formula  system  theory  remark  result
MoOF₄* → MoOF₃* + F* on Mo(110) precovered with 10.7 O/nm²  1.12 nm² cell  RPBE//rev-vdW-DF2  the layer has a lower arrangement that the search missed; the layer rearranges into a higher form than its reference, and a lower one may exist  energy of the transition state relative to the gas-phase reactant 0.23 eV; energy of the transition state less that on the clean surface, both relative to the gas 1.87 eV
surface reaction Rh(CH₂CHCH₂)₃_ads → Rh(CH₂CHCH₂)₂(CH₂CHCH)_ads + H_ads on Rh(111) with 1.9 × 10¹⁴ cm⁻² of preadsorbed CH₂CHCH₂  1.57 nm² cell  RPBE//rev-vdW-DF2  the barrier may be far too high, as the path may not begin at the reactant's lowest pose; any barrier to entering the layer is left out  energy of the transition state relative to the gas-phase reactant 1.43 eV
surface reaction Ir(CH₂CHCH₂)(CO)₃_ads → Ir(CH₂CCH₂)(CO)₃_ads + H_ads on Ir(211) with 7.7 × 10¹⁴ cm⁻² of preadsorbed NH  1.82 nm² cell  RPBE//rev-vdW-DF2  the barrier may be far too high, as the path may not begin at the reactant's lowest pose  energy of the transition state relative to the gas-phase reactant 0.23 eV; energy of the transition state less that on the clean surface, both relative to the gas 1.91 eV
reaction Ru(cymene)(chd)* → Ru(cyclo[C(C(CH3)2)CHCHC(CH3)CHCH])(chd)* + H* on Ru(0001) precovered with 5.0 O per nm²  1.59 nm² cell, chd: 1,3-cyclohexadiene, cymene: p-cymene  rev-vdW-DF2  this method missed its lab check on clean surfaces' barriers; any barrier to entering the layer is left out  energy of the transition state relative to the gas-phase reactant -0.99 eV